Computed values

Formula	Symmetry	Case	Functional	Remark	Result
orthorhombic CdZnS2	Pmc2_1, #26	praseodymium replacing cadmium (Pr_Cd)	r²SCAN with HSE06 band edges	4f levels left out	transition level above valence band (+1/0) 2.58 eV; transition level below conduction band (+1/0) 0.03 eV
Cs5BiMo4O16	C2/c	Bi vacancy	HSE06 hybrid DFT	further charges may be stable	transition level above valence band (+1/-1) 1.96 eV; transition level below conduction band (+1/-1) 2.91 eV; transition level above valence band (-1/-3) 2.02 eV; transition level below conduction band (-1/-3) 2.85 eV
HfZrO4	Pc	Sc on Hf's site next to Ti on Hf's site, an ordered alloy	r2SCAN meta-GGA	-	transition level above valence band (0/-1) 0.14 eV; transition level above valence band (-1/-2) 3.49 eV; transition level above valence band (-2/-3) 4.36 eV
gamma-BiB3O6	-	nitrogen replacing oxygen (N_O), atomic position 4e: 0.15, 0.63, 0.62	HSE06 hybrid DFT	-	transition level above valence band (+2/+1) 0.05 eV; transition level below conduction band (+2/+1) 4.88 eV; transition level above valence band (+1/0) 1.21 eV; transition level below conduction band (+1/0) 3.73 eV; transition level above valence band (0/-1) 1.95 eV; transition level below conduction band (0/-1) 2.99 eV
m-HfO2	-	scandium–silicon complex (Sc_Hf–Si_Hf)	r2SCAN meta-GGA	some electrons of Sc_Hf–Si_Hf(-3) may be the host's own	transition level above valence band (-2/-3) 4.62 eV
tetragonal AgZn2GaSe4	I-42m, #121	hydrogen interstitial (H_i)	r²SCAN with HSE06 band edges	-	transition level above valence band (+1/-1) 1.46 eV; transition level below conduction band (+1/-1) 0.38 eV
wurtzite ZnO	P6_3mc, #186	aluminum–vacancy complex (Al_Zn–V_O)	r2SCAN meta-GGA	-	transition level above valence band (+3/+1) 0.65 eV
monoclinic HfMo2O8	C2/c, #15	nitrogen replacing oxygen (N_O), on the 8f position with (x, y, z) = (0.13, 0.46, 0.66)	HSE06 hybrid DFT	-	transition level above valence band (+3/+2) 1.52 eV; transition level below conduction band (+3/+2) 2.86 eV
diamond cubic Si	Fd-3m	Sb on Si's site next to interstitial N	HSE06 hybrid DFT	-	transition level above valence band (+2/+1) 0.17 eV; transition level below conduction band (+2/+1) 0.97 eV; transition level above valence band (+1/0) 0.40 eV; transition level below conduction band (+1/0) 0.75 eV
triclinic Sr3Ge2B6O16	P-1, #2	antisite germanium on the boron sublattice (Ge_B), Wyckoff site 2i, x = 0.27, y = 0.74, z = 0.3	r²SCAN with HSE06 band edges	-	transition level above valence band (+1/-1) 4.09 eV; transition level below conduction band (+1/-1) 2.51 eV
tetragonal MgZnS2	P-4m2, #115	antisite zinc on the sulfur sublattice (Zn_S)	HSE06 hybrid DFT	further charges may be stable	transition level above valence band (+4/+2) 0.41 eV; transition level below conduction band (+4/+2) 3.40 eV; transition level above valence band (+2/+1) 2.20 eV; transition level below conduction band (+2/+1) 1.61 eV; transition level above valence band (+1/0) 2.55 eV; transition level below conduction band (+1/0) 1.25 eV
tetragonal HfSiO4	I4_1/amd, #141	nitrogen–titanium complex (N_O–Ti_Hf)	PBE0	N_O–Ti_Hf(+5) may not be converged; N_O–Ti_Hf(+4) may not be converged; the host may rearrange around N_O–Ti_Hf(+4); the host may rearrange around N_O–Ti_Hf(+5)	transition level above valence band (+5/+4) 0.54 eV
orthorhombic NdPS	Pnma, #62	hydrogen interstitial (H_i)	r²SCAN with HSE06 band edges	4f levels left out	transition level above valence band (+1/0) 0.75 eV; transition level below conduction band (+1/0) 0.02 eV
rhombohedral CdZnTe2	R3m, #160	antisite tellurium on the zinc sublattice (Te_Zn)	DD-RSH-CAM	further charges may be stable	transition level above valence band (+2/+1) 0.13 eV; transition level below conduction band (+2/+1) 1.98 eV; transition level above valence band (+1/0) 0.50 eV; transition level below conduction band (+1/0) 1.62 eV; transition level above valence band (0/-2) 1.43 eV; transition level below conduction band (0/-2) 0.69 eV
Be2Ge2AsP3	C2	As vacancy	DD-RSH-CAM	-	transition level above valence band (+1/0) 0.50 eV; transition level below conduction band (+1/0) 1.03 eV; transition level above valence band (0/-1) 0.97 eV; transition level below conduction band (0/-1) 0.56 eV
diopside (CaMgSi2O6)	-	fluorine replacing oxygen (F_O), on the 8f position with (x, y, z) = (0.14, 0.25, 0.68)	r²SCAN with HSE06 band edges	-	transition level above valence band (+1/-1) 5.66 eV; transition level below conduction band (+1/-1) 1.35 eV
tetragonal CuHg2GaS4	I-4, #82	antisite mercury on the copper sublattice (Hg_Cu)	HSE06 hybrid DFT	-	transition level above valence band (+1/0) 0.98 eV; transition level below conduction band (+1/0) 0.00 eV
tetragonal AgHg2AlS4	I-42m, #121	sulfur-site vacancy (V_S)	DD-RSH-CAM	further charges may be stable	transition level above valence band (+2/0) 1.33 eV; transition level below conduction band (+2/0) 0.66 eV
monoclinic Ga2O3	-	calcium–titanium complex (Ca_Ga–Ti_Ga)	PBE0	-	transition level above valence band (+1/0) 0.87 eV
monoclinic ZrO2	-	hafnium–vacancy complex (Hf_Zr–V_O)	r2SCAN meta-GGA	at or just beyond a band edge in HSE06	transition level above valence band (-1/-2) 4.40 eV
M-type LuTaO4	-	nitrogen replacing oxygen (N_O), on the 8f position with (x, y, z) = (0.25, 0.47, 0.22)	HSE06 hybrid DFT	-	transition level above valence band (+3/+2) 1.05 eV; transition level below conduction band (+3/+2) 4.67 eV
θ-Al2O3	C2/m	Al vacancy	PBE0	v_Al(+2) can rearrange into a lower defect; the host may rearrange around v_Al(+2); the host may rearrange around v_Al(+1)	transition level above valence band (+2/+1) 0.46 eV
monoclinic Tl2TeO3	P2_1/c, #14	niobium replacing tellurium (Nb_Te)	r²SCAN+rVV10 with HSE06 band edges	-	transition level above valence band (+1/-1) 1.81 eV; transition level below conduction band (+1/-1) 1.29 eV
2H-WS2	-	zirconium replacing tungsten (Zr_W)	HSE06 hybrid DFT	-	transition level above valence band (0/-1) 0.28 eV; transition level below conduction band (0/-1) 1.31 eV; transition level above valence band (-1/-2) 0.86 eV; transition level below conduction band (-1/-2) 0.73 eV